Calculated properties

We ran r2SCAN ΔSCF on a nearest-neighbor C_O–Al_Zr pair in m-ZrO2 (charge +1, on the O site with 3 Zr at 2.05 to 2.16 Å, atom: Zr with 6 O at 2.05 to 2.31 Å and 1 C at 2.39 Å, 2.2 Å from the defect) (remark: such values missed their lab check, which had only other elements) and found that its Zr 3d XPS chemical shift relative to the defect-free host is -0.57 eV, its initial-state Zr 3d binding-energy shift with respect to the pristine crystal is -0.27 eV and its screening contribution to the Zr 3d binding-energy shift with respect to the pristine crystal is -0.30 eV. When a nearest-neighbor Zr_La–Al_La pair in hexagonal La2O3 (charge -1, atom: Zr with 5 O at 2.06 to 2.38 Å and 1 Al at 3.17 Å, part of the defect) is calculated with HSE06 ΔSCF on r2SCAN geometries (remark: such values missed their lab check, which had only other elements), the ΔE_B(Zr 3d) relative to Zr_La (q = +1) is -2.17 eV. We ran PBEsol ΔSCF on HSE06 geometries on a Zr atom (bonded to 7 O at 2.01 to 2.60 Å; 3.0 Å from the defect's centre; 0.8 Å into the amorphous ZrO2 from the interface) at an O vacancy (charge 0; 2.8 Å into the amorphous ZrO2 from the interface) in a stack of a-ZrO2 on a-SiO2 (remark: atoms' shifts narrowly missed their lab check; one small model of the interface; includes a wider rearrangement of the stack; atoms move off their sites) and found that its ΔE_B(Zr 3d) relative to the same atom in the defect-free system is -1.48 eV, its initial-state contribution to the Zr 3d core-level shift relative to the same atom without the defect is -0.51 eV and its Zr 3d ΔBE, final-state part (with defect minus without, same atom) is -0.97 eV. When a nearest-neighbor Zr_Hf–Ca_Hf pair in monoclinic HfO2 (charge -2, atom: Zr with 7 O at 1.96 to 2.30 Å, part of the defect) is calculated with HSE06 ΔSCF on r2SCAN geometries (remark: such values missed their lab check, which had only other elements), the ΔE_B(Zr 3d) relative to Zr_Hf (q = 0) is -0.62 eV.